Simulation summary

With vdW-DF, we obtain for CuC₄N₂H₄Cl₂ (#12) a largest on-site spin moment of 0.486 μB.

With DFT (PBEsol), we obtain for TiO₂-II (uniaxial strain ε = -1.2% along [010]) an E(ε) − E(0) of 0.987 meV atom⁻¹ and an axial stress under uniaxial loading (tensile positive) of -2.606 GPa.

As measured, unstrained BaO (NaCl type, Fm-3m) has a smallest direct gap of 3.98 eV (single crystal, 2 K, direct gap at X point). With AM05, we obtain for NiAs-type BaO (P63/mmc) (+2% biaxial strain in the (10-10) plane) a calculated Eg^dir of 2.479 eV.

Calculations on CaMgSe₂ (#123) with DFT (LDA) yield a mean atomic volume of 22.2 A^3/atom.

With DFT (LDA), we obtain for NiRh₃Al₆ (#38) a density of states N(E) averaged over approximately EF ± 0.4 eV of 0.419 states/eV per atom.

With DFT (PBEsol), we obtain for MgSn2Bi2 (Cmc21) (on the lattice of MgSn2Sb2) (remark: without LO-TO splitting) a highest phonon wavenumber at q = 0 (without LO–TO splitting) of 186 cm⁻¹.

Calculations on PbMg3SSe3 (Pmm2) with DFT (PBEsol) (remark: without LO-TO splitting) yield a highest phonon wavenumber at q = 0 (without LO–TO splitting) of 312 cm⁻¹.

Calculations on YNi3Al2 (Cmmm) with DFT (PBEsol) yield a lowest optical-branch frequency at the BZ center (negative for an imaginary mode) of 93.60 cm⁻¹, an EPC constant λ of 0.395 and a 300 K electron mean free path of 6.148 nm.

With TPSS, we obtain for D019 MoIr₃ (-0.75% equibiaxial strain in (0001)) a calculated electronic band gap of 0.00 eV.

With MACE-MPA-0 (machine-learned potential), we obtain for Li₂GaScO₄ (#82) a lowest optical-branch frequency at the BZ center (negative for an imaginary mode) of 201.4 cm⁻¹.

With rev-vdW-DF2, we obtain for Ca₆PtAg (#38) a formation energy of -0.39 eV per atom.

With MACE-MPA-0 (machine-learned potential), we obtain for Na₃TeO₄Cl (#215) (remark: without LO-TO splitting) a highest phonon wavenumber at q = 0 (without LO–TO splitting) of 725 cm⁻¹.

With DFT (PBEsol), we obtain for Sr₂PdZn (#160) a lowest optical-branch frequency at the BZ center (negative for an imaginary mode) of 71.93 cm⁻¹.

With DFT (PBEsol), we obtain for CsBeAs (#187) a stiffness matrix element C13 of 7.10 GPa, a stiffness matrix element C33 of 79.32 GPa, a stiffness matrix element C44 of 17.19 GPa, a Poisson's ratio (Hill) of 0.213, a polycrystalline longitudinal sound velocity of 4.043 km s⁻¹ and a speed of sound (shear waves, polycrystal) of 2.441 km s⁻¹.

Calculations on CaAu₂P (#8) with PET-OMat-S (machine-learned potential) yield a lowest optical-branch frequency at the BZ center (negative for an imaginary mode) of 46.85 cm⁻¹.

In experiments on unstrained PdO (P42/mmc), the band gap is 0.8 eV. With WC, we obtain for tetragonal PdO (P42/mmc) (+3% uniaxial strain along [001], other dimensions held) a calculated electronic band gap of 0.00 eV.